zincblende Ge₀.₅Si₀.₅, O at an interstitial site
functional: r²SCAN with HSE06 band edges
remark: a further charge may be stable; a lower state may be missing
sole stable charge state: 0.00 e

GaAl3P4 (space group P-43m), Er on Al's site, an ordered alloy
functional: DD-RSH-CAM
sole stable charge state: 0.00 e

zincblende SiC, substitutional Ge impurity at the Si site
functional: HSE06
sole stable charge state: 0.00 e

zincblende InSb, substitutional Y impurity at the In site
functional: r²SCAN+rVV10 with HSE06 band edges
remark: this method missed its lab check
sole stable charge state: 0.00 e

diamond-cubic Ge (space group Fd-3m), interstitial Ar
functional: r²SCAN with HSE06 band edges
remark: a lower state may be missing; this method missed its lab check
sole stable charge state: 0.00 e

zincblende BP (space group F4̄3m, #216), substitutional Sb impurity at the P site
functional: HSE06
sole stable charge state: 0.00 e

rutile SnO₂ (space group P4₂/mnm, #136), substitutional Hf impurity at the Sn site
functional: r²SCAN with HSE06 band edges
sole stable charge state: 0.00 e

sulfur interstitial embedded in the layer of an unsupported 1T-HfS₂ monolayer
functional: dielectric-dependent range-separated hybrid r²SCAN
remark: a further charge may be stable
single stable charge state: 0.00 e

AlSb (space group F4̄3m, #216), substitutional P impurity at the Sb site
functional: r²SCAN+rVV10 with HSE06 band edges
sole stable charge state: 0.00 e

CuAu-ordered Ga₀.₅Al₀.₅As (space group P4̄m2, #115), substitutional Sc impurity at the Ga site, atomically ordered alloy
functional: r²SCAN with HSE06 band edges
sole stable charge state: 0.00 e

c-BAs, substitutional Sb impurity at the As site
functional: HSE06
sole stable charge state: 0.00 e

w-InN, substitutional Al impurity at the In site
functional: r²SCAN with HSE06 band edges
remark: this method missed its lab check
sole stable charge state: 0.00 e

As2Se3 (space group C2/m), Sb on As's site, on the 4i site with 3 Se neighbours at a mean 2.47 Å
functional: r²SCAN+rVV10 with HSE06 band edges
remark: this method missed its lab check
sole stable charge state: 0.00 e

alpha-SnO, Pd at an interstitial site
functional: DD-RSH-CAM
remark: a lower state may be missing; a further charge may be stable; this method missed its lab check
sole stable charge state: 0.00 e

ordered Ga₀.₁₂₅Al₀.₈₇₅N (space group Cm, #8), substitutional In impurity at the Ga site, atomically ordered alloy
functional: HSE06
sole stable charge state: 0.00 e

cubic GaAs, substitutional P impurity at the As site
functional: DD-RSH-CAM
sole stable charge state: 0.00 e

2H-WS₂, Pd at an interstitial site
functional: r²SCAN+rVV10 with HSE06 band edges
remark: a lower state may be missing; a further charge may be stable
sole stable charge state: 0.00 e

cadmoselite (CdSe), substitutional Zn impurity at the Cd site
functional: DD-RSH-CAM
sole stable charge state: 0.00 e